Calculated properties

With DFT-PBEsol, we obtain for Zr-alloyed polar Pca2₁ HfO₂ with Zr on 75% of cation sites (stress-free, Zr₂₄Hf₈O₆₄ SQS supercell, one configuration) (remark: not checked against measurements) a Hill bulk modulus of 212 GPa and a Hill shear modulus of 106 GPa.

Calculations on cleavage of hydrogen from surface-bound CHNH, with CNH and H both staying adsorbed, on NbSi₂(101̄2) terminated by silicon with rev-vdW-DF2 (remark: this method missed its lab check) yield an activation barrier from the adsorbed reactant of 1.02 eV.

Calculations on a free-standing (111) film of 3 cation layers cut from polar orthorhombic (Pca21) ZrO2 (polar axis c, bare) with r2SCAN on r2SCAN+rVV10 geometries (remark: not checked against measurements; includes the effect of the field from its faces' net charge) yield an excess energy per surface area (mean of both faces, relative to the crystal) of 1.292 J/m² and an energy relative to the bulk monoclinic (P21/c) phase of 665.1 meV per cation.

Calculations on an In atom (with a share of the trapped electrons; neighbours O at 2.14, 2.21 and 2.26 Å; nearest metal Ga at 3.13 Å; 1.3 Å from the defect) at an O vacancy (charge 0; the missing O was bonded to 2 In and 1 Zn; nearest metals In at 1.3 Å, In at 2.2 Å, Zn at 2.8 Å, Ga at 3.2 Å and In at 3.5 Å) in amorphous In-Ga-Zn oxide (In:Ga:Zn = 3:1:1) with DFT (r2SCAN) (remark: not checked against measurements; a learned potential made the glass; includes a lasting rearrangement of the glass; with the core hole its sign may differ) yield an initial-state In 1s binding-energy shift (relative to its element's mean in the defect-free film) of 0.49 eV and an initial-state In 1s binding-energy shift (relative to the same atom without the defect) of 0.86 eV.

With rev-vdW-DF2, we obtain for SiCl₂ adsorbed on the Si-terminated (101̄1) surface of hexagonal MoSi₂ (remark: this method missed its lab check on binding energies; some starts fell apart, so it may be short-lived) a harmonic free energy of adsorption at 10 Pa (200 °C) of -1.07 eV, a harmonic free energy of adsorption at 10 Pa (300 °C) of -0.81 eV and a harmonic free energy of adsorption at 10 Pa (400 °C) of -0.55 eV.

With rev-vdW-DF2//r2SCAN+rVV10, we obtain for the reaction [C2H3O2]* + AlMe2(OiPr) → Me* + [C2H3O2]AlMe(OiPr) (AlMe2(OiPr) = isopropoxodimethylaluminium) at a full inhibitor layer of acetic acid (bound by AcOH + OH* → C2H3O2* + H2O; 3.4 per nm²), less one molecule per cell, on amorphous SiO₂ surface bearing 4.1 OH groups per nm² (1.45 nm² surface unit cell) (remark: not checked against measurements; one patch of a glass that a learned potential made; the slab has a lower form) a reaction energy (from the separated reactants to the adsorbed products) of -1.84 eV and a reaction energy (from the separated reactants to the separated products) of -1.07 eV.

Calculations on wurtzite Al₀.₆₇Sc₀.₃₃N in which Mg replaces 2.08% of the cations and O replaces 2.08% of the anions (0 GPa, one Al₃₁Sc₁₆MgN₄₇O quasirandom supercell, spatially uniform +P to −P switching through P6_3/mmc) with HSE06 on r2SCAN+rVV10 geometries (remark: not checked against measurements) yield a switching barrier of 76.9 meV per formula unit.

With ωB97X-D3(BJ), we obtain for the reactant complex of the gas-phase abstraction Ru(EtCp)(dmpd) + OH → Ru(cyclo[C(CH2CH2)CHCHCHCH])(dmpd) + H2O (doublet; dmpd: 2,4-dimethylpentadienyl) a C-H distance (bond that the reaction breaks) of 1.10 Å, a C-H Mayer bond order (bond that the reaction breaks) of 0.96, a O-H distance (bond that the reaction forms) of 3.06 Å and a O-H Mayer bond order (bond that the reaction forms) of 0.00.